First-principles data

HSE06 run on tetragonal Ta2W2Mo (#107), +1% [100] uniaxial strain finished: density of states N(E) averaged over approximately EF ± 0.2 eV = 0.460 states/eV per atom, energy difference ΔE with respect to the unstrained lattice = 1.966 meV atom⁻¹, uniaxial stress (tension positive) = 3.547 GPa